Simulation summary

Calculations on SnV$_2$CS$_2$ (P-3m1, no. 164) with r²SCAN yield a shear modulus of elasticity of 43 GPa and an E of 113 GPa.

Calculations on RaCu2TiS4 (Ama2) with r2SCAN+rVV10 yield a net magnetization of 0.00 μ_B/atom.

Calculations on the (110) surface of LuPd7 (Fm-3m) with r²SCAN yield an E$_{vac}$ − E$_F$ of 4.45 eV.

Calculations on Sr$_{16}$AcBi$_7$Sc$_7$PaO$_{48}$ (P1, no. 1) with HSE06 yield a density of 6.50 g/cm^3 and an energy relative to competing phases of 13 meV/atom.